Compound & Space group & Method & Colour CIELAB (L*) & Colour CIELAB (a*) & Colour CIELAB (b*) & Colour CIELAB (C*) \\
\hline
CoLaNiP$_2$ & I$\bar{4}$m2 & r2SCAN meta-GGA & 73 & 5 & 4 & 6 \\